- lutetium(III) bromide (No. 148): HSE06+D3 computed Eg 5.09 eV
- Cs2I3 (P4/mmm): HSE computed Eg 2.53 eV